Formula & Space group & Case & Theory & Remark & Result \\
\hline
C on Ga's site with added H near the interface of Al2O3 on GaN(0001) & - & 3.3 Å deep in GaN, interface 1, Ga-face (0001) GaN/Al₂O₃ & DFT-r2SCAN & one site in one model; the passivant doesn't stay bonded at the defect; the same calculation in HSE06 missed its lab check & Fermi level position above the GaN VBM where the stable charge state changes between +2 and 0 1.62 eV \\
CHC(CF₃)O(ads) → CC(CF₃)O(ads) + H(ads) on the Rh(100) surface & - & - & harmonic transition-state theory on r2SCAN+rVV10//rev-vdW-DF2 & the same calculation in rev-vdW-DF2 missed its lab check on barriers & log10 kf(200 °C) in s⁻¹ 5.1; log10 kf(300 °C) in s⁻¹ 6.6; log10 kf(400 °C) in s⁻¹ 7.7; log10 of the reverse reaction rate per site in s⁻¹ at unit coverages and 300 °C 6.8 \\
complex of one oxygen vacancy and 2 fluorine atoms near the interface of orthorhombic-phase HfO₂(100) on amorphous SiO₂ & - & at a depth of 0.7 Å in orthorhombic HfO₂, measured from interface 1 & HISS & one site in one model; includes a wider rearrangement of the stack; not checked against measurements & EB (positive = exothermic binding) from 2 atomic F, same charge +1 on both sides of the reaction 9.02 eV; EB (positive = exothermic binding) from 2 atomic F, same charge 0 on both sides of the reaction 12.15 eV \\
OH-terminated α-cristobalite SiO₂(101) with 4.9 OH nm⁻² as single silanols & - & reaction O-Si(OEt)3* + NH2 → O-Si(OEt)2(OCHMe)* + NH3 (hydrogen abstraction by a radical; following O-H* + Si(OEt)4 → O-Si(OEt)3* + EtOH; the grafted Si is bonded to one O of the surface), periodic cell with a 1.63 nm² cross section & HSE06-D3(BJ)//r2SCAN+rVV10 with a CCSD(T) cluster correction & not checked against measurements & reaction energy with reactants and products at infinite separation -0.38 eV; reaction energy from isolated reactants to adsorbed products (before desorption) -0.62 eV; energy cost of releasing the product molecule from the surface into the gas phase 0.24 eV \\
the gas-phase protolysis ScH2Cl + H2 → ScH3 + HCl & - & - & ωB97X-D3(BJ) & - & Sc-H bond length in the first product (bond formed by the reaction) 1.82 Å; first-product Mayer bond order for the newly created Sc–H bond 0.96; partial atomic charge (Hirshfeld) on Sc in product 1 0.73 e; H–Cl internuclear separation for the new bond in the second-listed product 1.28 Å; second-product Mayer bond order for the newly created H–Cl bond 0.99 \\
amorphous In-Ga oxide (In:Ga = 3:1) & - & O atom (bonded to 2 In and 1 Ga; 3.07 Å from the defect) at interstitial H (charge -1; as H on metal; nearest metals In at 1.9 Å, In at 2.0 Å, Ga at 2.7 Å, In at 3.2 Å and In at 3.2 Å) & DFT-r2SCAN & such values missed their lab check; a learned potential made the glass; usually not the lowest form at this charge; includes a lasting rearrangement of the glass & ¹⁷O QCC (C_Q) 5.86 MHz; quadrupolar asymmetry parameter ηQ 0.56 \\
•N≡Ga3 dangling bond with an added H, near the interface of Si₃N₄ on polar-face GaN & - & 1.0 Å deep in GaN, interface 2, N-face (0001̄) GaN/Si₃N₄ & DFT-r2SCAN & one site in one model; a nearby site is lower; a lower state of another sort isn't counted; a lower structure may be missing; a form with H as a separate proton is probably lower; not checked against measurements & H binding energy (positive if bound) relative to interstitial H 4.9 Å into GaN, Fermi level at the GaN VBM 1.00 eV \\
dissociation of adsorbed SiBrN(CH₃)₂ into adsorbed N(CH₃)₂ and SiBr on the (110) surface of tetragonal MoSi₂, Mo/Si-terminated & - & - & r2SCAN+rVV10//rev-vdW-DF2 & the same calculation in rev-vdW-DF2 missed its lab check & activation barrier relative to the adsorbed reactant 1.00 eV \\
clean C54 TiSi₂(001) surface & - & surface Ti atom (bonded to 8 Si, and to N of the adsorbate; 0.1 Å above the adsorbate-free surface's top heavy atom; one of 2 alike) beside intact adsorbed HfCp(NMe2)3, adsorption density 0.64 nm⁻² & r2SCAN ΔSCF on r2SCAN+rVV10 geometries & its lab check passed, but had no case like this; the thin slab distorts; the surface is metastable, as it has a lower form; partly dissociated, with a bond stretched by over 18%; at best metastable, as a reacted form is lower & XPS chemical shift of Ti 2p3/2 from the substrate component 0.75 eV; initial-state Ti 2p3/2 chemical shift referenced to the substrate signal 1.08 eV; final-state contribution to the Ti 2p3/2 core-level shift relative to the substrate peak -0.33 eV \\
ordered Hf₀.₅Zr₀.₅O₂ & Pc & complex formed by aluminum at the zirconium position and aluminum at the hafnium position (AlZr–AlHf), polar orthorhombic phase, Hf and Zr in alternate (001) planes, charge -1, spin 1/2, about C1 symmetry, nucleus: O with 1 Al at 1.99 Å, 1 Zr at 2.40 Å and 1 Hf at 2.42 Å, with the most spin & PBEsol on HSE06 geometries & this charge is never the stable one & isotropic ¹⁷O hyperfine constant A_iso -26.8 MHz; ¹⁷O anisotropic HFCC A_aniso (A∥ = A_iso + 2A_aniso) -93.3 MHz; eQV_zz/h at the ¹⁷O nucleus -9.26 MHz; local spin population from Voronoi analysis 0.629 electrons \\
GaN(101̄0) (clean surface) & - & C atom (bonded to O and Co) of intact adsorbed CoCp(CO)2, adsorption density 1.01 nm⁻² & r2SCAN ΔSCF on r2SCAN+rVV10 geometries & not checked against measurements; less sure, as electrons probably drifted into a level that the hole pulls down & core-level C 1s binding-energy shift (relative to C bonded to O and Co in gaseous CoCp(CO)2) -0.91 eV; final-state (screening) part of the C 1s shift (relative to C bonded to O and Co in gaseous CoCp(CO)2) -1.92 eV \\
rutile TiO2 & P42/mnm & Ir on Ti's site, charge +1, spin 1, about D2h symmetry, nucleus: Ti with 6 O at 1.88 to 2.05 Å, 3.61 Å from the atom with the most spin, mean of 4 alike & DFT-HSE06 & hardly checked against measurements for such a metal & A_iso(⁴⁷Ti) -0.23 MHz; A_dip(⁴⁷Ti) (A∥ = A_iso + 2A_dip) -0.28 MHz \\